{"formula": "Hf on Zr's site in free-standing monolayer 1T-ZrS2", "xc": "r²SCAN+rVV10 + SOC", "remark": "such values missed their lab check", "(2+/0) defect level above the top of the valence band [eV]": -0.49, "(2+/0) defect level below the bottom of the conduction band [eV]": 1.99, "charge-state transition energy E(+2/0) on the absolute vacuum scale [eV]": -7.25}
{"formula": "4H-silicon carbide", "case": "N on the C site paired with a vacancy on the C sublattice, 4H polytype, charge 0, spin 1/2, on the hexagonal site of C and the quasi-cubic site of C, about Cs symmetry, nucleus: C with 4 Si at 1.87 to 2.01 Å, 3.43 Å from the atom with the most spin, mean of 2 alike", "xc": "r²SCAN on HSE06 geometries", "atomic spin population (Voronoi partitioning) [electrons]": 0.048}